Compound; Space group; Theory; Remark; Energy of mixing from Na2SnO3 and Li2SnO3 in the C2/c structure [meV/atom]
NaLiSnO3; C2, monoclinic; SevenNet-0 (machine-learned potential); doubtful: the cell and its end members may not have kept one structure; 36.42
NaLi3Sn2O6; P1, triclinic; MS0; doubtful: it includes the strain energy of another functional's geometry; 21.55